Calculated properties

LuInN2 in I41/amd by r2SCAN meta-GGA => Hill-averaged shear modulus G<sub>H</sub> 113.9 GPa, Hill Young's modulus E<sub>H</sub> 282.8 GPa, elastic tensor component C<sub>11</sub> 306.9 GPa, elastic tensor component C<sub>12</sub> 98.11 GPa, elastic tensor component C<sub>13</sub> 128.9 GPa
Rb<sub>2</sub>HfBr<sub>4</sub>I<sub>2</sub> in C2/m, No. 12, +1.2% uniaxial strain along [010] by r2SCAN meta-GGA => longest I–neighbour distance in the first coordination sphere 2.870 Å, avg. transverse strain ε<sub>T</sub> -0.293 %
CsInF3 in Fm-3m by HSE06 hybrid DFT (remark: doubtful: it includes the strain energy of another functional's geometry) => formation energy per atom -2.58 eV atom⁻¹
ordered PbSe<sub>1.5</sub>S<sub>0.5</sub> in R-3m, No. 166 by DFT (PBEsol) => volume per atom 27.2 A^3/atom